First-principles data

[r²SCAN+D3(BJ)] Nb2Ti2SeS (Imma, no. 74), shear strain of +1.12% between the [010] and [001] directions (remark: without LO-TO splitting): highest phonon wavenumber at q = 0 (without LO–TO splitting) = 335 cm⁻¹
[hybrid DFT (HSE06)] Cr2Ba2OSe2F2 (I4/mmm, no. 139) (remark: not the ground state; without LO-TO splitting): highest phonon wavenumber at q = 0 (without LO–TO splitting) = 340 cm⁻¹
[DFT (r2SCAN)] Al3NiRu2 (P-3m1, no. 164), (0001)-plane biaxial strain: +4.5% (remark: without LO-TO splitting): highest phonon wavenumber at q = 0 (without LO–TO splitting) = 381 cm⁻¹
[DFT (PBEsol)] BiRbO2 (C2/c, no. 15) (remark: without LO-TO splitting): highest phonon wavenumber at q = 0 (without LO–TO splitting) = 532 cm⁻¹